formula & theory & result \\
\hline
O on Be–Co–Be(0001) under +10% strain & PET-MAD (a learned potential) & O adsorption energy at 1/4 ML -5.82 eV; O adsorption energy from 1/4 to 1/2 ML -5.87 eV; O adsorption energy from 1/2 to 1 ML -5.80 eV; upright O vibration at 1/4 ML 447 cm⁻¹ \\
O on Ru–Pd–Ru(0001) under +4% strain & HSE06 (our DFT code, free layers: 2, layers: 4) & O adsorption energy at 1/4 ML -3.81 eV; O adsorption energy from 1/4 to 1/2 ML -2.90 eV; O adsorption energy from 1/2 to 1 ML -2.33 eV; change in work function at 1/4 ML 0.21 eV \\
O/Rh(111) at -0.5% strain & PET-MAD (a learned potential) & O adsorption energy at 1/4 ML -2.90 eV; O adsorption energy from 1/4 to 1/2 ML -2.38 eV; O adsorption energy from 1/2 to 1 ML -1.23 eV; upright O vibration at 1/4 ML 519 cm⁻¹ \\
chemisorbed O on 1 ML of Al on Os-covered Pd(111) & the mean of r2SCAN and BEEF-vdW & O adsorption energy at 1/4 ML -4.78 eV; O adsorption energy from 1/4 to 1/2 ML -4.78 eV; O adsorption energy from 1/2 to 1 ML -5.20 eV; change in work function at 1/4 ML 0.27 eV; upright O vibration at 1/4 ML 466 cm⁻¹; energy of swapping the top two layers under oxygen 0.42 eV/atom \\
O/Ti(1 ML)/Hf(0001) & PET-MAD (a learned potential) & O adsorption energy at 1/4 ML -7.45 eV; O adsorption energy from 1/4 to 1/2 ML -7.25 eV; O adsorption energy from 1/2 to 1 ML -6.39 eV; upright O vibration at 1/4 ML 468 cm⁻¹ \\
O/Be(0001) at -2% strain & r2SCAN (our DFT code, free layers: 2, k points: 12, layers: 4) & O adsorption energy at 1/4 ML -3.88 eV; O adsorption energy from 1/4 to 1/2 ML -3.54 eV; O adsorption energy from 1/2 to 1 ML -0.813 eV; change in work function at 1/4 ML 0.29 eV \\
oxygen on a monolayer of Pt on Ag on Pt(111) at +1% strain & PET-MAD (a learned potential) & O adsorption energy at 1/4 ML -2.17 eV; O adsorption energy from 1/4 to 1/2 ML -1.28 eV; O adsorption energy from 1/2 to 1 ML 0.0599 eV; upright O vibration at 1/4 ML 431 cm⁻¹ \\
O/Ag(111) at +2% strain & BEEF-vdW (Quantum ESPRESSO) & O adsorption energy at 1/4 ML -0.301 eV; change in work function at 1/4 ML 1.22 eV \\